According to RPBE on r2SCAN geometries, nickel-site yttrium in Al3Ni2 (P-3m1, trigonal) (remark: not checked against measurements) has a dissolution energy of Y with elemental bulk Y and Ni as reference states of 3.06 eV.

According to r2SCAN+rVV10 on r2SCAN geometries, an extra Ag atom in amorphous GeSe (charge +1, Fermi level at mid-gap, mean over cells' lowest sites) (remark: not checked against measurements; a learned potential made the glass) has an insertion energy relative to bulk Ag of 0.11 eV and a dissolution energy with respect to a free Ag atom of -3.07 eV.

At the PBEsol on r2SCAN geometries level, an extra La atom in amorphous In2O3 (charge +3, Fermi level at mid-gap, mean over cells' lowest sites) (remark: not checked against measurements; a learned potential made the glass) shows an insertion energy relative to bulk La of -8.39 eV and a dissolution energy with respect to a free La atom of -13.13 eV.

At the PBEsol on r2SCAN geometries level, niobium-site titanium in NbSi2 (P6_222, hexagonal) (remark: not checked against measurements) shows a dissolution energy of Ti with elemental bulk Ti and Nb as reference states of -0.09 eV.

At the r2SCAN on r2SCAN+rVV10 geometries level, one CH4 molecule in amorphous TiSi2O6 (at one cell's lowest site, centred 3.24 Å from the nearest atom of the undisturbed glass, closest contact H to O 2.45 Å) (remark: not checked against measurements; a learned potential made the glass) shows an incorporation energy E_inc (free-gas reference, negative means bound) of -0.07 eV.

At the r2SCAN+rVV10 on rescaled r2SCAN geometries level, S trapped at a vacancy in Al (Fm-3m, cubic) (vacancy creation plus S insertion beside 9 Al, H2S dissociating to supply S and give off H2) (remark: not checked against measurements) shows a heat of solution without zero-point correction of 0.84 eV and a solution energy with zero-point vibrational energy (ZPVE) evaluated at the r2SCAN level of 0.73 eV.

According to optB86b-vdW on r2SCAN geometries, niobium at an interstitial site in IrSi (Pnma, orthorhombic) (remark: not checked against measurements; it pushes an atom of Ir off its site) has a heat of solution of Nb from bulk niobium of 2.02 eV.

According to PBEsol on r2SCAN geometries, amorphous WO3 with one added Mg atom (charge q = +2, EF − E_VBM = Eg/2, mean of the per-cell minimum-energy sites) (remark: not checked against measurements; a learned potential made the glass) has an insertion energy relative to bulk Mg of -6.28 eV and a dissolution energy with respect to a free Mg atom of -8.00 eV.

According to PBEsol on r2SCAN geometries, Ga on B's site in ZrB2 (P6/mmm) (rich limits set by the pure elements or spontaneous vacancies, ignoring other compounds) (remark: not checked against measurements; may not be converged with the cell's size) has a solution energy of Ga under Zr-rich conditions, relative to bulk Ga of 1.23 eV and a solution energy of Ga under B-rich conditions, relative to bulk Ga of 2.85 eV.

According to optB86b-vdW on r2SCAN geometries, molybdenum-site palladium in Mo3Si (Pm-3n, cubic) (rich limits from the elemental reference phases or the onset of spontaneous vacancy formation, neglecting secondary compound phases) (remark: not checked against measurements) has a solution energy of Pd under Mo-rich conditions, relative to bulk Pd of 1.39 eV and a solution energy of Pd under Si-rich conditions, relative to bulk Pd of 0.98 eV.

At the RPBE on r2SCAN geometries level, silicon-site potassium in RuSi (Pm-3m, cubic) (remark: not checked against measurements; may not be converged with the cell's size) shows a dissolution energy of K with elemental bulk K and Si as reference states of 5.05 eV.

According to RPBE on r2SCAN geometries, Ag on V's site in V2N (P-31m) (remark: not checked against measurements) has a dissolution energy of Ag with elemental bulk Ag and V as reference states of 4.14 eV.